First-principles data

1. SnSiO4 (Cc): SevenNet-l3i5 (machine-learned potential) bulk modulus 19 GPa
2. Th2SeS5 (Pm): r2SCAN+D3(BJ) bulk modulus 33 GPa
3. zinc-blende ZnO: PET-OMat-S (machine-learned potential) bulk modulus 128 GPa; vs lab value: ZnO (hexagonal, P63mc): bulk modulus = 143 GPa (293 K, polycrystal average from single-crystal data)
4. indium aluminum gallium nitride (In₉Al₂GaN₁₂) (P31m): GFN1-xTB (tight binding) bulk modulus 81 GPa
5. ordered CdSe₀.₁₂₅S₀.₃₇₅Te₀.₅ (P3m1): DFT (PBEsol) bulk modulus 52 GPa
6. Ge₇C (P-43m): DFT (LDA) bulk modulus 89 GPa
7. Ir-Co-Al compound Ir₅Co₃Al₈ (Amm2): PET-OMat-S (machine-learned potential) bulk modulus 206 GPa
8. B₆N₃As₂P (P31m): GFN1-xTB (tight binding) bulk modulus 218 GPa